PBE0-D3(BJ) run on gaseous SeCl(OMe) finished: interatomic distance between the central selenium atom and the chlorine atom of the ligand = 2.168 Å, interatomic distance between the central selenium atom and the oxygen atom of the ligand = 1.763 Å, IAO charge on the central Se = 0.53 e, Bader charge of the central Se atom = 0.82 e